First-principles data

According to r²SCAN, ZnCrO4 (zinc chromate(VI)) (Cmcm) has a modulus of rigidity of 43 GPa and a Young's modulus of elasticity of 109 GPa. According to r²SCAN, Tl2AgAl3Si3O12 (Cc) has a clamped-ion permittivity ε∞ computed with the r2SCAN functional of 2.62. At the r2SCAN+rVV10 level, Sc10O6Se9 (C2/m) shows a net magnetic moment μ of 0.0 μB per atom. At the r2SCAN+rVV10 level, a (0001) slab of GaSi2Se (P-3m1) shows an ionization potential of 5.5 eV. At the an optimally tuned hybrid (PBE-based) level, zinc-blende BP (F-43m) shows an excess of the minimum direct energy gap over Eg as predicted by the optimally tuned hybrid of 2.34 eV, a tuned fraction of short-range exact exchange of 22.1 % and a Wannier function spread (tuning orbital) of 2.86 Å². At the r²SCAN level, Sr3W2O9 (strontium tungsten oxide) (C2/c) shows a volumetric mass density of 7.10 g/cc, a formation energy with respect to competing phases of 20 meV/atom and a cohesive energy of the solid of 6.27 eV/atom. According to r2SCAN+rVV10, Na3PdH5 (P4/mbm) has a net magnetic moment μ of 0.0 μB per atom. According to r²SCAN, Ti3WN4 (titanium tungsten nitride) (Pm-3m) has a modulus of rigidity of 172 GPa and a Young's modulus of elasticity of 438 GPa.